DFT results

| compound | space group | method | result |
|---|---|---|---|
| LaScZnGa | F-43m | r2SCAN | imaginary part of the dielectric constant due to interband transitions at 3 eV 17; imaginary part of the dielectric constant due to interband transitions at 5 eV 4.5 |
| Sc<sub>8</sub>As<sub>3</sub>Te<sub>4</sub>S | R-3m | r2SCAN | imaginary part of the dielectric constant due to interband transitions at 3 eV 7.6; imaginary part of the dielectric constant due to interband transitions at 5 eV 8.8 |
| Sr<sub>2</sub>Mg | I4/mmm | r2SCAN | imaginary part of the dielectric constant due to interband transitions at 0.5 eV 58; imaginary part of the dielectric constant due to interband transitions at 0.75 eV 25; imaginary part of the dielectric constant due to interband transitions at 1 eV 20; imaginary part of the dielectric constant due to interband transitions at 1.25 eV 17; imaginary part of the dielectric constant due to interband transitions at 1.5 eV 8.9; imaginary part of the dielectric constant due to interband transitions at 2 eV 5.7 |
| La<sub>8</sub>Ga<sub>2</sub>Sb | C2/m | r2SCAN | imaginary part of the dielectric constant due to interband transitions at 3 eV 10; imaginary part of the dielectric constant due to interband transitions at 5 eV 5.4 |
| Zr<sub>2</sub>Ni<sub>2</sub>Ga | Immm | r2SCAN | imaginary part of the dielectric constant due to interband transitions at 3 eV 13; imaginary part of the dielectric constant due to interband transitions at 5 eV 8.8 |
| ThCr<sub>2</sub>B<sub>6</sub> | Immm | r2SCAN | imaginary part of the dielectric constant due to interband transitions at 0.5 eV 71; imaginary part of the dielectric constant due to interband transitions at 0.75 eV 66; imaginary part of the dielectric constant due to interband transitions at 1 eV 49; imaginary part of the dielectric constant due to interband transitions at 1.25 eV 33; imaginary part of the dielectric constant due to interband transitions at 1.5 eV 27; imaginary part of the dielectric constant due to interband transitions at 2 eV 18 |
| ScHfNi4Ga2 | P-6m2 | r2SCAN | imaginary part of the dielectric constant due to interband transitions at 0.5 eV 66; imaginary part of the dielectric constant due to interband transitions at 0.75 eV 29; imaginary part of the dielectric constant due to interband transitions at 1 eV 24; imaginary part of the dielectric constant due to interband transitions at 1.25 eV 20; imaginary part of the dielectric constant due to interband transitions at 1.5 eV 21; imaginary part of the dielectric constant due to interband transitions at 2 eV 12 |
| La2Pd3AgSb4 | P-4m2 | r2SCAN | imaginary part of the dielectric constant due to interband transitions at 0.5 eV 61; imaginary part of the dielectric constant due to interband transitions at 0.75 eV 35; imaginary part of the dielectric constant due to interband transitions at 1 eV 23; imaginary part of the dielectric constant due to interband transitions at 1.25 eV 16; imaginary part of the dielectric constant due to interband transitions at 1.5 eV 15; imaginary part of the dielectric constant due to interband transitions at 2 eV 19 |
| C14 Laves phase ZrFe<sub>2</sub> | - | r2SCAN | imaginary part of the dielectric constant due to interband transitions at 3 eV 17; imaginary part of the dielectric constant due to interband transitions at 5 eV 10 |
| BaAg9In2 | R-3m | r2SCAN | imaginary part of the dielectric constant due to interband transitions at 0.5 eV 134; imaginary part of the dielectric constant due to interband transitions at 0.75 eV 80; imaginary part of the dielectric constant due to interband transitions at 1 eV 46; imaginary part of the dielectric constant due to interband transitions at 1.25 eV 31; imaginary part of the dielectric constant due to interband transitions at 1.5 eV 20; imaginary part of the dielectric constant due to interband transitions at 2 eV 9.4 |
| YNiZnGe<sub>2</sub> | I-4m2 | r2SCAN | imaginary part of the dielectric constant due to interband transitions at 3 eV 14; imaginary part of the dielectric constant due to interband transitions at 5 eV 12 |
| ZrNiAl<sub>4</sub> | Cmcm | r2SCAN | imaginary part of the dielectric constant due to interband transitions at 0.5 eV 55; imaginary part of the dielectric constant due to interband transitions at 0.75 eV 52; imaginary part of the dielectric constant due to interband transitions at 1 eV 42; imaginary part of the dielectric constant due to interband transitions at 1.25 eV 33; imaginary part of the dielectric constant due to interband transitions at 1.5 eV 29; imaginary part of the dielectric constant due to interband transitions at 2 eV 28 |
| Mg<sub>2</sub>Pt<sub>4</sub>Si<sub>3</sub> | Cmce | r2SCAN | imaginary part of the dielectric constant due to interband transitions at 0.5 eV 79; imaginary part of the dielectric constant due to interband transitions at 0.75 eV 50; imaginary part of the dielectric constant due to interband transitions at 1 eV 34; imaginary part of the dielectric constant due to interband transitions at 1.25 eV 23; imaginary part of the dielectric constant due to interband transitions at 1.5 eV 19; imaginary part of the dielectric constant due to interband transitions at 2 eV 14 |
| Ru<sub>2</sub>Zn<sub>3</sub>Sn<sub>2</sub> | Pnma | r2SCAN | imaginary part of the dielectric constant due to interband transitions at 0.5 eV 15; imaginary part of the dielectric constant due to interband transitions at 0.75 eV 14; imaginary part of the dielectric constant due to interband transitions at 1 eV 9.9; imaginary part of the dielectric constant due to interband transitions at 1.25 eV 10; imaginary part of the dielectric constant due to interband transitions at 1.5 eV 13; imaginary part of the dielectric constant due to interband transitions at 2 eV 13 |
| Zr<sub>2</sub>WZn | P4/mmm | r2SCAN | imaginary part of the dielectric constant due to interband transitions at 3 eV 21; imaginary part of the dielectric constant due to interband transitions at 5 eV 12 |
| Pt7Ag4 | C2/m | r2SCAN | imaginary part of the dielectric constant due to interband transitions at 3 eV 9.7; imaginary part of the dielectric constant due to interband transitions at 5 eV 4.8 |
| Mg5Pt6Ge | Cmmm | r2SCAN | imaginary part of the dielectric constant due to interband transitions at 0.5 eV 40; imaginary part of the dielectric constant due to interband transitions at 0.75 eV 36; imaginary part of the dielectric constant due to interband transitions at 1 eV 30; imaginary part of the dielectric constant due to interband transitions at 1.25 eV 24; imaginary part of the dielectric constant due to interband transitions at 1.5 eV 19; imaginary part of the dielectric constant due to interband transitions at 2 eV 15 |
| Ba<sub>2</sub>TiNbO<sub>6</sub> | Fm-3m | r2SCAN+U | imaginary part of the dielectric constant due to interband transitions at 3 eV 0.11; imaginary part of the dielectric constant due to interband transitions at 5 eV 5.4 |
| Pd<sub>2</sub>PtZn<sub>2</sub> | Cmmm | r2SCAN | imaginary part of the dielectric constant due to interband transitions at 0.5 eV 24; imaginary part of the dielectric constant due to interband transitions at 0.75 eV 25; imaginary part of the dielectric constant due to interband transitions at 1 eV 25; imaginary part of the dielectric constant due to interband transitions at 1.25 eV 23; imaginary part of the dielectric constant due to interband transitions at 1.5 eV 20; imaginary part of the dielectric constant due to interband transitions at 2 eV 15 |
| Nb<sub>3</sub>BP | Cmcm | r2SCAN | imaginary part of the dielectric constant due to interband transitions at 3 eV 18; imaginary part of the dielectric constant due to interband transitions at 5 eV 11 |
| TaSe<sub>4</sub> | P4/mcc | r2SCAN | imaginary part of the dielectric constant due to interband transitions at 0.5 eV 18; imaginary part of the dielectric constant due to interband transitions at 0.75 eV 4.6; imaginary part of the dielectric constant due to interband transitions at 1 eV 2.2; imaginary part of the dielectric constant due to interband transitions at 1.25 eV 2.2; imaginary part of the dielectric constant due to interband transitions at 1.5 eV 11; imaginary part of the dielectric constant due to interband transitions at 2 eV 11 |
| CaZn2Sn2 | C2/m | r2SCAN | imaginary part of the dielectric constant due to interband transitions at 3 eV 24; imaginary part of the dielectric constant due to interband transitions at 5 eV 5.0 |
| HfRu4Sn3 | I4/mmm | r2SCAN | imaginary part of the dielectric constant due to interband transitions at 3 eV 16; imaginary part of the dielectric constant due to interband transitions at 5 eV 15 |
| ordered TiSe<sub>0.5</sub>S<sub>1.5</sub> | R-3m | r2SCAN+rVV10 | imaginary part of the dielectric constant due to interband transitions at 0.5 eV 4.7; imaginary part of the dielectric constant due to interband transitions at 0.75 eV 9.7; imaginary part of the dielectric constant due to interband transitions at 1 eV 8.6; imaginary part of the dielectric constant due to interband transitions at 1.25 eV 9.5; imaginary part of the dielectric constant due to interband transitions at 1.5 eV 14; imaginary part of the dielectric constant due to interband transitions at 2 eV 15 |
| antiperovskite La<sub>3</sub>SnC | - | r2SCAN | imaginary part of the dielectric constant due to interband transitions at 3 eV 13; imaginary part of the dielectric constant due to interband transitions at 5 eV 9.6 |
| Nb<sub>3</sub>GaC<sub>2</sub> | P6<sub>3</sub>/mmc | r2SCAN | imaginary part of the dielectric constant due to interband transitions at 3 eV 15; imaginary part of the dielectric constant due to interband transitions at 5 eV 11 |
| BaAlSi | P63/mmc | r2SCAN | imaginary part of the dielectric constant due to interband transitions at 0.5 eV 1.4; imaginary part of the dielectric constant due to interband transitions at 0.75 eV 2.1; imaginary part of the dielectric constant due to interband transitions at 1 eV 13; imaginary part of the dielectric constant due to interband transitions at 1.25 eV 10; imaginary part of the dielectric constant due to interband transitions at 1.5 eV 5.6; imaginary part of the dielectric constant due to interband transitions at 2 eV 10 |
| Th4SiPTe2 | P2/m | r2SCAN+rVV10 | imaginary part of the dielectric constant due to interband transitions at 0.5 eV 34; imaginary part of the dielectric constant due to interband transitions at 0.75 eV 17; imaginary part of the dielectric constant due to interband transitions at 1 eV 14; imaginary part of the dielectric constant due to interband transitions at 1.25 eV 21; imaginary part of the dielectric constant due to interband transitions at 1.5 eV 14; imaginary part of the dielectric constant due to interband transitions at 2 eV 5.5 |
| Rb<sub>2</sub>Pt<sub>2</sub>Cd | R-3m | r2SCAN+rVV10 | imaginary part of the dielectric constant due to interband transitions at 0.5 eV 14; imaginary part of the dielectric constant due to interband transitions at 0.75 eV 5.3; imaginary part of the dielectric constant due to interband transitions at 1 eV 4.9; imaginary part of the dielectric constant due to interband transitions at 1.25 eV 6.8; imaginary part of the dielectric constant due to interband transitions at 1.5 eV 7.0; imaginary part of the dielectric constant due to interband transitions at 2 eV 4.2 |
| Y<sub>3</sub>Ag<sub>2</sub>Al<sub>3</sub> | Cmcm | r2SCAN | imaginary part of the dielectric constant due to interband transitions at 3 eV 8.6; imaginary part of the dielectric constant due to interband transitions at 5 eV 8.4 |
| ZrTa<sub>2</sub>Ru<sub>2</sub> | Cmcm | r2SCAN | imaginary part of the dielectric constant due to interband transitions at 3 eV 23; imaginary part of the dielectric constant due to interband transitions at 5 eV 14 |
| CeCu2Zn3 | P6/mmm | r2SCAN | imaginary part of the dielectric constant due to interband transitions at 0.5 eV 81; imaginary part of the dielectric constant due to interband transitions at 0.75 eV 58; imaginary part of the dielectric constant due to interband transitions at 1 eV 40; imaginary part of the dielectric constant due to interband transitions at 1.25 eV 31; imaginary part of the dielectric constant due to interband transitions at 1.5 eV 23; imaginary part of the dielectric constant due to interband transitions at 2 eV 15 |